Calculated properties

[RPBE] diffusion of Ag along the Σ11 (113)[1-10] symmetric tilt GB in fcc Cu (remark: the same calculation in r2SCAN missed its lab check): energy penalty for substitutional occupancy by Ag relative to its most stable state there = 0.00 eV, relative energy of the substitutional Ag–vacancy pair on Cu sites, referenced to the most stable Ag state there = 0.58 eV